formula, space group, theory, remark, result
C3H3ClN2O3, P21/m, DFT-LDA, -, conduction-band effective mass 4.68 m_0
CdSn2S3, I4/mmm, MACE-MPA-0 (machine-learned potential), without LO-TO splitting, highest optical phonon frequency at Γ 247 cm^-1